Computed values

CH3CH(CH3)NC(CH3)N(ads) → CH3CH(CH3)NCCH3(ads) + N(ads) on Al/Cu-terminated θ-CuAl2(101); harmonic transition-state theory on RPBE//rev-vdW-DF2 (remark: the surface itself rearranges); log10 of the forward rate constant in s⁻¹ (200 °C) -3.0; log10 of the forward rate constant in s⁻¹ (300 °C) -0.4; log10 of the forward rate constant in s⁻¹ (400 °C) 1.4
the reaction Si2Cl6* → 2 SiCl3* on Si-terminated CoSi2(111) precovered with 2.7 Me-amd per nm², 1.49 nm² cell, Me-amd: N,N'-dimethylacetamidinate; harmonic transition-state theory on rev-vdW-DF2 (remark: this method missed its lab check on clean surfaces' barriers; the layer has a lower arrangement that the search missed; the barrier may be too low, as DFT didn't follow the whole path; may be too fast, as any rise to the separated fragments isn't counted); log10 of the forward rate constant in s⁻¹ (200 °C) 6.3; log10 of the forward rate constant in s⁻¹ (300 °C) 7.7; log10 of the forward rate constant in s⁻¹ (400 °C) 8.6; log10 of the reaction probability per collision from the gas (300 °C, if the layer doesn't block it) -4.4
elementary step H2O* ⟶ OH* + H* on an Ir(211) surface precovered with hexafluoroacetylacetonate at 1.6 nm⁻², 1.82 nm² cell, hfac: hexafluoroacetylacetonate; harmonic transition-state theory on optB88-vdW//rev-vdW-DF2 (remark: the same calculation in rev-vdW-DF2 missed its lab check on clean surfaces' barriers); log10 of the forward rate constant in s⁻¹ (200 °C) 5.6; log10 of the forward rate constant in s⁻¹ (300 °C) 7.0; log10 of the forward rate constant in s⁻¹ (400 °C) 8.0; log10 of the backward rate constant in s⁻¹ (300 °C, per site at unit coverages) 2.6
decomposition of Al(CH3)2Cl* to Al(CH3)Cl* + CH3* on the (110) face of CoAl terminated by both aluminum and cobalt and carrying 14.3 Al adatoms per square nanometer, 0.91 nm² cell; harmonic transition-state theory on optB88-vdW//rev-vdW-DF2 (remark: the same calculation in rev-vdW-DF2 missed its lab check on clean surfaces' barriers; it may split as it lands; may be too fast, as any rise to the separated fragments isn't counted); log10 of the forward rate constant in s⁻¹ (200 °C) 12.6; log10 of the forward rate constant in s⁻¹ (300 °C) 12.8; log10 of the forward rate constant in s⁻¹ (400 °C) 12.8
surface step SiBr3N(CH3)2* → N(CH3)2* + SiBr3* on molybdenum/silicon-terminated tetragonal MoSi2(110); harmonic transition-state theory on RPBE//rev-vdW-DF2 (remark: an adsorbate has partly split; only an estimate, as no saddle converged); log10 of the forward rate constant in s⁻¹ (200 °C) 1.8; log10 of the forward rate constant in s⁻¹ (300 °C) 3.8; log10 of the forward rate constant in s⁻¹ (400 °C) 5.2
CH3OH* → CH3* + OH* on Ru(0001) precovered with 5.9 O atoms/nm², 1.02 nm² cell; harmonic transition-state theory on RPBE//rev-vdW-DF2; log10 of the forward rate constant in s⁻¹ (200 °C) -7.7; log10 of the forward rate constant in s⁻¹ (300 °C) -4.0; log10 of the forward rate constant in s⁻¹ (400 °C) -1.4; log10 of the backward rate constant in s⁻¹ (300 °C, per site at unit coverages) -1.9; log10 of the reaction probability per collision from the gas (300 °C, if the layer doesn't block it) -18.5
CH3CH(CH3)O ligand dissociation Ti(CH3CH(CH3)O)4* → Ti(CH3CH(CH3)O)3* + CH3CH(CH3)O* on the Si-terminated (111) surface of C54 TiSi2 at an Cl precoverage of 7.7 nm⁻², 1.82 nm² cell; harmonic transition-state theory on rev-vdW-DF2 (remark: this method missed its lab check on clean surfaces' barriers; the surface itself rearranges; an adsorbed state may be short-lived; the layer rearranges into a higher form than its reference, and a lower one may exist; may include a further rebuilding of the surface; may be too fast, as any rise to the separated fragments isn't counted); log10 of the forward rate constant in s⁻¹ (200 °C) -1.9; log10 of the forward rate constant in s⁻¹ (300 °C) -0.3; log10 of the forward rate constant in s⁻¹ (400 °C) 0.8
reaction Rh(Me-amd)(CO)2* → Rh(CO)2* + Me-amd* on Rh(111) precovered with 23.5 B per nm², 1.57 nm² cell, Me-amd: N,N'-dimethylacetamidinate; harmonic transition-state theory on RPBE//rev-vdW-DF2 (remark: the surface itself rearranges; an adsorbed state may be short-lived; the layer has a lower arrangement that the search missed; the search may have missed a lower arrangement of the layer; DFT didn't follow the whole path; may be too fast, as any rise to the separated fragments isn't counted); log10 of the forward rate constant in s⁻¹ (200 °C) 13.0; log10 of the forward rate constant in s⁻¹ (300 °C) 13.1; log10 of the forward rate constant in s⁻¹ (400 °C) 13.1
bond scission of adsorbed CHCHCHCHCH that gives CHCHCH* and C2H2* on the Al-terminated (100) surface of NiAl; harmonic transition-state theory on RPBE//rev-vdW-DF2; log10 of the forward rate constant in s⁻¹ (200 °C) 6.4; log10 of the forward rate constant in s⁻¹ (300 °C) 7.6; log10 of the forward rate constant in s⁻¹ (400 °C) 8.5; log10 of the backward rate constant in s⁻¹ (300 °C, per site at unit coverages) -0.6
the reaction SiH3SiH2SiH2* → SiH3SiH2* + SiH2* on Si/Ti-terminated Ti5Si3(0001); harmonic transition-state theory on RPBE//rev-vdW-DF2 (remark: the program warned about an electronic state; an adsorbate has partly split; only an estimate, as no saddle converged); log10 of the forward rate constant in s⁻¹ (200 °C) 3.7; log10 of the forward rate constant in s⁻¹ (300 °C) 5.3; log10 of the forward rate constant in s⁻¹ (400 °C) 6.5
reaction Zr(CH3CH(CH2)CH3)Cp2Cl* + H* → ZrCp2Cl* + CH3CH(CH3)CH3* on Al-terminated D023-ZrAl3(110); harmonic transition-state theory on rev-vdW-DF2 (remark: this method missed its lab check on barriers; the saddle is only one stage's, and another may be higher; DFT didn't follow the whole path); log10 of the forward rate constant in s⁻¹ (200 °C, per site at unit coverages) -0.7; log10 of the forward rate constant in s⁻¹ (300 °C, per site at unit coverages) 1.7; log10 of the forward rate constant in s⁻¹ (400 °C, per site at unit coverages) 3.4; log10 of the backward rate constant in s⁻¹ (300 °C, per site at unit coverages) -7.3
reaction of adsorbed CH3OH with adsorbed Br to give adsorbed CH3O and adsorbed HBr on Mo(321) pre-covered with 6.3 Br atoms per nm², 1.11 nm² cell; harmonic transition-state theory on RPBE//rev-vdW-DF2; log10 of the forward rate constant in s⁻¹ (200 °C, per site at unit coverages) 5.0; log10 of the forward rate constant in s⁻¹ (300 °C, per site at unit coverages) 6.4; log10 of the forward rate constant in s⁻¹ (400 °C, per site at unit coverages) 7.3; log10 of the backward rate constant in s⁻¹ (300 °C, per site at unit coverages) 6.4
dissociation of adsorbed AlH3(N(CH3)3) into adsorbed AlH3 and adsorbed N(CH3)3 on Pt(111); harmonic transition-state theory on r2SCAN+rVV10//rev-vdW-DF2 (remark: the same calculation in rev-vdW-DF2 missed its lab check on barriers; the path may rise further; it probably has a faster way to split; only an estimate, as no saddle converged; further bonds break past the saddle); log10 of the forward rate constant in s⁻¹ (200 °C) 9.2; log10 of the forward rate constant in s⁻¹ (300 °C) 9.8; log10 of the forward rate constant in s⁻¹ (400 °C) 10.1; log10 of the backward rate constant in s⁻¹ (300 °C, per site at unit coverages) -20.7; log10 of the reaction probability per collision from the gas (300 °C) -0.5
the reaction SiBrCH3* → CH3* + SiBr* on W(110); harmonic transition-state theory on r2SCAN+rVV10//rev-vdW-DF2 (remark: the same calculation in rev-vdW-DF2 missed its lab check on barriers; the path may rise further; only an estimate, as no saddle converged); log10 of the forward rate constant in s⁻¹ (200 °C) 11.0; log10 of the forward rate constant in s⁻¹ (300 °C) 11.4; log10 of the forward rate constant in s⁻¹ (400 °C) 11.8; log10 of the backward rate constant in s⁻¹ (300 °C, per site at unit coverages) -21.4
reaction H2O* → OH* + H* on Si-terminated IrSi(011) (axes b < a < c) precovered with 5.1 OH per nm², 1.57 nm² cell; harmonic transition-state theory on rev-vdW-DF2 (remark: this method missed its lab check on clean surfaces' barriers); log10 of the forward rate constant in s⁻¹ (200 °C) 3.5; log10 of the forward rate constant in s⁻¹ (300 °C) 5.1; log10 of the forward rate constant in s⁻¹ (400 °C) 6.3; log10 of the reaction probability per collision from the gas (300 °C, if the layer doesn't block it) -5.4
the reaction NiCl2* + Si* → NiCl* + SiCl* on Ni-terminated δ-Ni2Si(100) (axes b < a < c) precovered with 13.4 Si per nm², 1.05 nm² cell; harmonic transition-state theory on rev-vdW-DF2 (remark: this method missed its lab check on clean surfaces' barriers; the surface itself rearranges; it may split as it lands; the barrier may be too low, as DFT didn't follow the whole path; may be too fast, as any rise to the separated fragments isn't counted); log10 of the forward rate constant in s⁻¹ (200 °C, per site at unit coverages) 9.4; log10 of the forward rate constant in s⁻¹ (300 °C, per site at unit coverages) 9.9; log10 of the forward rate constant in s⁻¹ (400 °C, per site at unit coverages) 10.2